First-principles data

At the r2SCAN level, MgSn2F6 (P21/c) shows an atomic volume of 16 A^3/atom. At the r2SCAN+rVV10 level, O$_{8}$PbSn$_{3}$ (No. 31) shows a net magnetization of 0.0 μB per atom. At the PBE level, GaNi$_{7}$ (No. 225) shows a compression modulus of 189 GPa. According to r2SCAN, AuRb$_{5}$Sn$_{4}$ (No. 82) has an enthalpy of formation of -0.3 eV atom⁻¹.